First-principles data

Within r2SCAN+rVV10 with HSE06 band edges, Ba₂PdF₆(100) on SrTiO₃(100) is found to have a valence offset (film less substrate) of 0.0522 eV and a conduction offset (film less substrate) of 0.741 eV.

CaIr₂P₂(101̄0) on BeSiN₂(010) was studied in r2SCAN+rVV10 with HSE06 band edges, where its valence offset (film less substrate) equals 2.07 eV and its conduction offset (film less substrate) equals -3.76 eV.

Within r2SCAN+rVV10 with HSE06 band edges, Cmc21 Si2N2O(110) on R-3m Ba2PCl(0001), fit 2 is found to have a valence offset (film less substrate) of -2.73 eV and a conduction offset (film less substrate) of 2.10 eV.

Within r2SCAN+rVV10 with HSE06 band edges, SrCl₂(111) on InP(110), lattice match 3 is found to have a valence offset (film less substrate) of -3.05 eV and a conduction offset (film less substrate) of 2.21 eV.

P21/c ZrO2(11-1) on P2/c ZnWO4(111), fit 2 was studied in r2SCAN+rVV10 with HSE06 band edges, where its valence offset (film less substrate) equals 0.800 eV and its conduction offset (film less substrate) equals 1.65 eV.

Within r2SCAN+rVV10 with HSE06 band edges, P-4m2 AlInP2(001) [zincblende (100)] on Fm-3m NiO(100) is found to have a valence offset (film less substrate) of 0.817 eV and a conduction offset (film less substrate) of -1.62 eV.

I41/a ZrGeO4(001) on Pmc21 ScAlN2(010) [wurtzite (10-10)] was studied in r2SCAN+rVV10 with HSE06 band edges, where its valence offset (film less substrate) equals -2.62 eV and its conduction offset (film less substrate) equals -1.01 eV.

HfSe₃(001) on Si₃Ge(112) [diamond structure (110)] was studied in r2SCAN+rVV10 with HSE06 band edges, where its valence offset (film less substrate) equals -0.386 eV and its conduction offset (film less substrate) equals -0.384 eV.